Simulation summary

[optB86b-vdW] orthorhombic VNI in Cmmm, at p = 6 GPa: density of states within about 0.2 eV of the Fermi level = 0.677 states/eV per atom, spin polarisation near the Fermi level = 34.84 %, largest spin moment on one atom = 0.971 μB
[PET-OMat-S (machine-learned potential)] ReO3-type tungstic oxide, +1.6% isotropic strain within the (001) plane (remark: without LO-TO splitting): highest zone-center phonon frequency = 637 cm-1
[DFT-PBEsol] C11b Cr2Al in I4/mmm: formation energy = -0.12 eV/atom; vs experimental value: formation enthalpy = -32.7 kJ/mol, or -0.113 eV/atom (C11)
[DFT-PBE] HfZrNbN3 in P3m1, +3.6% biaxial strain in the (10-10) plane: theoretical band gap = 0.00 eV
[DFT-r2SCAN] orthorhombic ordered In0.75Ga0.25Te in Cmmm: volume = 29.1 Å³/atom
[PBEsol+D3(BJ)] hexagonal indium sulphide in P61: theoretical smallest direct gap = 1.614 eV; vs experimental value: In2S3 (β, I41/amd): smallest direct gap = 2.03 eV (300 K, optical)
[DFT-PBE] RhGe in Pnma, +3.6% shear strain between [001] and [010]: mean distance to the nearest neighbour = 2.493 Å, shortest distance from Ge to its first shell of neighbours = 2.493 Å, longest distance from Ge to its first shell of neighbours = 2.953 Å
[PBE+U] Ba4TiV2O10 in I4/mmm: formation energy = -3.10 eV/atom
[MACE-MPA-0 (machine-learned potential)] monoclinic TaNbCN in Cm: volume = 11.0 Å³/atom
[DFT (LDA)] cubic nickel monoxide in F-43m: density = 6.108 g/cm³, mean distance to the nearest neighbour = 1.875 Å, lattice constant a = 4.331 Å, mean distance from the Ni site to its 4 nearest neighbours = 1.875 Å; vs experimental value: NiO (NaCl type, Fm-3m): density = 6.8 g/cm³ (pycnometry)
[DFT-PBE] rhombohedral lithium bismuthate in R-3, at the lattice parameters of LiNbO3: static dielectric constant = 12.4
[DFT-PBEsol] orthorhombic ordered Ge0.5Si0.5O2 in C2221, +2% uniaxial strain parallel to [001]: lattice constant a = 7.071 Å, lattice constant b = 7.074 Å, lattice constant c = 7.154 Å, density = 3.057 g/cm³, mean distance to the nearest neighbour = 1.649 Å, shortest distance from O to its first shell of neighbours = 1.630 Å
[DFT-PBEsol] rhombohedral B5P3As2 in R3m, +3% isotropic strain within the (0001) plane: theoretical smallest direct gap = 2.238 eV
[MACE-MPA-0 (machine-learned potential)] Mn2AlSb in P21: formation energy = -0.04 eV/atom
[WC] hexagonal SnMoN2Br2 in P-6m2: theoretical band gap = 0.00 eV
[DFT-PBEsol] ZrTi3Si2Ge2 in Pm, -1.5% biaxial strain in the (001) plane: density of states within about 0.2 eV of the Fermi level = 0.377 states/eV per atom, energy relative to the unstrained cell = 6.307 meV/atom, mean in-plane stress, positive in tension = -3.925 GPa